crystal, symmetry, case, method, enthalpy of formation [eV atom⁻¹], observed
monoclinic AgS8Se, "C2, monoclinic", -, PBE, 0.02, -
LuZrAs, I4/mmm, -, r2SCAN, -1.05, -
monoclinic MnO6V5, "C2/m, monoclinic", -, r²SCAN+U, -2.09, -
BaSrMn2O6, P-6m2, -, r²SCAN+U, -2.51, -
orthorhombic B4CrNi3, "Pmm2, orthorhombic", -, r2SCAN, -0.27, -
orthorhombic CuMnP, "Pnma, orthorhombic", -, PBE, -0.21, -
tetragonal Cr3S4, "I41/amd, tetragonal", -, r2SCAN, -0.99, "Cr3S4 (brezinaite, C2/m): formation enthalpy = -599.2 kJ/mol (298.15 K)"
trigonal FeGeMn, "P-3m1, trigonal", -, PBE, -0.08, -
monoclinic AcAg2LaP4, "Cm, monoclinic", -, r²SCAN+rVV10, -0.89, -
LuZrOsCu, P4/nmm, -, r2SCAN, -0.35, -
ZrCuGe, Pnma, -, r2SCAN, -0.64, -
cubic Cu2O4Zn, "Fd-3m, cubic", -, r2SCAN, -0.93, -
rhombohedral As2K4Na, "R-3m, rhombohedral", -, r²SCAN+rVV10, -0.50, -
tetragonal As2Mn2NiO2Sr2, "I4/mmm, tetragonal", -, r2SCAN, -1.46, -
tetragonal Ni4Si2Y, "P42/mnm, tetragonal", ISPIN = 1, r2SCAN, -0.65, -
tetragonal AsErOZn, "P4/nmm, tetragonal", -, r2SCAN, -2.06, -